When the band of the Si-O stretch of OH bonded to Si (mixed with the bend of OH bonded to Si; motion of the slab's own bonds; the lower in wavenumber of 2 such; one mode per cell) at the reacting site after the step O-HfCl3* + iPrOH → O-HfCl2(OiPr)* + HCl (earlier: HfCl4 binds at O-H and loses Cl as HCl) on α-cristobalite SiO2(101) with 4.9 single silanols per nm² (1.6 nm² cell) is calculated with r2SCAN+rVV10 (remark: such values missed their lab check in r2SCAN+rVV10; the product may have lower forms), the ω_harm is 930 cm^-1 and the harmonic vibrational frequency upon H-to-D isotopic substitution is 938 cm^-1.
We ran r2SCAN+rVV10 on the band of the antisymmetric deformation of SiH3 bonded to Ge (2 modes per cell) at the reacting site after the step SiH3CH3(g) → SiH3* + CH3* (at the two atoms of one dimer (bare Si and bare Ge)) on (001) face of silicon (2×1 structure, rest of the surface covered with H) (2.4 nm² cell) (remark: the product may have lower forms) and found that its intensity-weighted band center in the harmonic approximation is 939 cm^-1 and its harmonic vibrational frequency upon H-to-D isotopic substitution is 673 cm^-1.
We ran DFT (r2SCAN) on the vacancy–N complex (VZn–NO) in ZnO (charge -2, Cs symmetry, local vibrational mode: the 2nd highest of 3, mainly a stretch of Zn-N) (remark: its lab check passed, but had no case like this) and found that its harmonic vibrational wavenumber is 646 cm^-1 and its harmonic frequency ω with nitrogen-15 substituted for the defect's nitrogen-14 atom is 628 cm^-1.
When the Zn–Si complex (ZnGa–SiGa) in GaN (charge 0, C1 symmetry, local vibrational mode: the 3rd highest of 8, mainly a stretch of N-Si) is calculated with RPBE at r2SCAN's lattice (remark: may lie within the host's longitudinal optical band), the harmonic vibrational wavenumber is 764 cm^-1.
When the Ti–Si complex (TiHf–SiHf) in m-HfO2 (charge -1, C1 symmetry, local vibrational mode: the 3rd highest of 3, mainly a stretch of O-Si) is calculated with RPBE at r2SCAN's lattice (remark: its lab check passed, but had no case like this; may lie within the host's longitudinal optical band), the harmonic vibrational wavenumber is 814 cm^-1.
We ran r2SCAN+rVV10 on the band of the symmetric Ru-C stretch of CH bonded to two C and Ru (one mode per cell) at the reacting site after the step RuCp2 → Ru(C5H5)* + C5H5* on uncovered (111) face of rhodium (1.0 nm² cell) (remark: such values missed their lab check in r2SCAN+rVV10; the product may have lower forms) and found that its ω_harm is 313 cm^-1 and its harmonic vibrational frequency upon H-to-D isotopic substitution is 302 cm^-1.
We ran RPBE at r2SCAN's lattice on the H–vacancy complex (H_i–V_Sc) in cubic Sc2O3 (charge 0, C1 symmetry, local vibrational mode: the highest of 4, mainly a stretch of O-H) (remark: rough, as the stretch pulls hard on its neighbours) and found that its harmonic vibrational wavenumber is 3306 cm^-1.
We ran DFT (PBEsol) on the band of the O-H stretch of weakly hydrogen-bonded OH bonded to two Al (the highest in wavenumber of 3 such; 2 modes per cell) at the reacting site after the step Ru(dmbd)(CO)3 → Ru(dmbd)(CO)2* + CO (dmbd = 2,3-dimethylbutadiene) on hydroxylated α-Al2O3(0001) surface with 15.3 bridging OH groups per nm² (1.4 nm² cell) (remark: such values missed their lab check in r2SCAN+rVV10; the product may have lower forms) and found that its intensity-weighted band center in the harmonic approximation is 3733 cm^-1.
When the band of the O-H stretch of hydrogen-bonded OH bonded to In and Zn (one mode per cell) at the reacting site before the step O-H* + O-SiH2(NHtBu)* → (O)2SiH2* + tBuNH2 (earlier: SiH2(NHtBu)2 binds at O-H and loses NHtBu as tBuNH2) on a-InGaZnO4 with 6.9 surface OH sites per nm² (1.2 nm² cell) is calculated with rev-vdW-DF2 (remark: such values missed their lab check in r2SCAN+rVV10; one small patch, and a learned potential made the glass), the ω_harm is 3484 cm^-1.
We ran rev-vdW-DF2 on the band of the skeletal bend at N bonded to two Al and two C (mixed with the symmetric Al-N stretch of N bonded to two Al and two C; one mode per cell) at the reacting site after the step SiMe3* → SiMe2* + Me* (earlier: SiMe3(NMe2) dissociates at its bond to NMe2) on uncovered (111) face of aluminum (1.1 nm² cell) (remark: such values missed their lab check in r2SCAN+rVV10; the product may have lower forms) and found that its ω_harm is 482 cm^-1.
We ran PBEsol at r2SCAN's lattice on the Na–Ag complex (NaCd–AgCd) in CdTe (charge 0, Cs symmetry, local vibrational mode: the 2nd highest of 4 found about its light atoms, mostly of atoms other than the defect's Na) (remark: may lie within the host's longitudinal optical band) and found that its harmonic vibrational frequency (64-site supercell, single k-point) is 168 cm^-1.
When the band of the bend of CH bonded to two C and Ru (the 6th highest in wavenumber of 7 such; 4 modes per cell) at the reacting site after the step RuCp2 → Ru(C5H5)* + C5H5* on Ru(0001)-(2×2)-O (hcp hollow, 1/4 ML) (1.0 nm² cell) is calculated with r2SCAN+rVV10 (remark: such values missed their lab check in r2SCAN+rVV10; the product may have lower forms), the intensity-weighted band center in the harmonic approximation is 900 cm^-1.